Computed values

Formula & Space group & Functional & Result \\
\hline
AlSc$_{2}$LuO$_{6}$ & No. 146 & r2SCAN+D3(BJ)-ATM & hole mass (harmonic mean over directions) 2.020 m_e; highest zone-centre vibration of the computed cell 666.9 cm⁻¹; energy of mixing from LuSc3O6 and LuAl3O6 in the R3 structure 40.31 meV/atom \\
ZrLu$_{2}$N$_{2}$ & No. 166 & rVV10 & density of states within about 0.2 eV of the Fermi level 0.494 states/eV per atom; shear modulus (Hill average) 39.89 GPa; Young's modulus (Hill average) 108.4 GPa; elastic constant C11 269.3 GPa; elastic constant C12 68.21 GPa; elastic constant C13 60.26 GPa \\